First-principles data

1. a-InGaZnO4 at a low density of 4.75 g/cm³, Zn atom (bonded to 4 O; 2.86 Å from the defect) at interstitial H (charge -1; as a hydroxyl; nearest metals Zn at 2.6 Å, In at 2.8 Å, In at 2.8 Å, Zn at 2.9 Å and Zn at 3.1 Å): HSE06 on r2SCAN geometries (remark: such values missed their lab check; a learned potential made the glass; it may ionize in a larger cell; metals trap two of the electrons, and in HSE06 such forms are almost never as stable as charge +1) ⁶⁷Zn quadrupole coupling constant (C_Q) 20.6 MHz
2. a-In–Ga–Zn–O with cation ratio In:Ga:Zn = 1:1:2, Zn atom (bonded to 4 O at 1.91 to 1.99 Å), quenched structure 1, no defects: r2SCAN (remark: such values missed their lab check; a learned potential made the glass) ⁶⁷Zn quadrupole coupling constant (C_Q) 23.2 MHz, η_Q 0.17
3. a-In–Ga–Zn–O with cation ratio In:Ga:Zn = 1:1:4, Zn atom (bonded to 4 O; 3.42 Å from the defect) at an O vacancy holding one H (charge +1; as H on metal; the missing O was bonded to 1 Ga and 2 Zn; nearest metals Ga at 1.7 Å, Zn at 1.9 Å, Zn at 2.9 Å, Ga at 3.4 Å and Zn at 3.4 Å): LAK on r2SCAN geometries (remark: such values missed their lab check; a learned potential made the glass) ⁶⁷Zn quadrupole coupling constant (C_Q) -18.5 MHz
4. amorphous In-Zn oxide (In:Zn = 1:3), Zn atom (bonded to 4 O; 3.31 Å from the defect) at interstitial H (charge -1; as H on metal; nearest metals Zn at 1.7 Å, Zn at 1.8 Å, Zn at 2.5 Å, Zn at 2.6 Å and Zn at 3.0 Å): HSE06 on r2SCAN geometries (remark: such values missed their lab check; a learned potential made the glass; usually not the lowest form at this charge; includes a lasting rearrangement of the glass) ⁶⁷Zn quadrupole coupling constant (C_Q) 26.2 MHz